Calculated properties

| compound | symmetry | method | formation energy from the elements [eV per atom] |
|---|---|---|---|
| Ti2ZrCN2 | I4mm, #107 | r²SCAN | -1.66 |